First-principles data

Formula, Case, Functional, ¹⁷O hyperfine coupling (A_xx + A_yy + A_zz)/3 [MHz], A_dip(¹⁷O) (A∥ = A_iso + 2A_dip) [MHz], ¹⁷O NQCC [MHz], N↑ − N↓ in the atom's Voronoi cell [electrons]
m-hafnia, "Pd at the Hf position, charge -3, spin 1/2, about C1 symmetry, nucleus: O with 2 Hf at 1.94 to 2.05 Å and 1 Pd at 2.09 Å, 2.09 Å from the atom with the most spin", PBEsol on HSE06 geometries, -43.6, -7.93, -2.01, 0.053